Computed values

Within RPA@r2SCAN, Li5NaO6 (space group R32) (remark: doubtful: it includes the strain energy of another functional's geometry) is found to have an energy of mixing from LiO and NaO in the P-6m2 structure of 52.82 meV/atom.